With r2SCAN+rVV10, we obtain for Hf2SnO5 (space group #160) a cell volume per atom of 13 A^3/atom.
With DFT (r2SCAN), we obtain for Cs2(H3PO4)(SeO4) (space group P21/c) a cell volume per atom of 16 A^3/atom.
With r2SCAN+U, we obtain for Sr2ZnCoO4 (space group Pmc21) a cell volume per atom of 15 A^3/atom.
With DFT (r2SCAN), we obtain for Cr2Mo2N3 (space group #164) a cell volume per atom of 10 A^3/atom.